Computed values

According to r²SCAN+D3(BJ), a MoCs₂OBr₅(100) slab [I4mm] (slab thickness = 7.5 Å) has a highest spin moment of any atom of 0.459 μ_B.
According to PET-OMat-S (machine-learned potential), a neutral Ru-on-Mo antisite (next to 8 Mo) in Mo8Ru [I4/mmm] (27-atom cell, Ru-rich) has a defect formation enthalpy ΔHf of 0.68 eV.
According to HISS, a neutral Mo vacancy in Rb2MoBr5I [I4mm] (36-atom cell) has a net spin magnetic moment per cell of 6 μ_B and a highest spin moment of any atom of 1.684 μ_B.
At the PET-MAD-S 1.6 (machine-learned potential) level, a Pd₅Mo(010) slab [Cmmm] (slab thickness = 5.8 Å) shows a surface energy γ of 1.50 J/m2.
According to PBEsol, NiRb₄O₄ [C2/m] has an a-axis lattice constant of 9.367 Å, a b lattice parameter of 6.349 Å and a c-axis lattice parameter of 6.155 Å.
According to r²SCAN, a ZnPt₂ScSr(100) slab [I4̄m2] (slab thickness = 8.3 Å) has a vacuum work function of 3.36 eV.
According to r²SCAN, Au substituting for Zn in CdZnSi2As4 [I-4] (1 in 8) has a substitutional energy of 1.36 eV.
According to HSE06, HfZr3CN3 [P4mm] has a mean density of states in a window of roughly ±0.4 eV centred on EF of 0.248 states/eV per atom.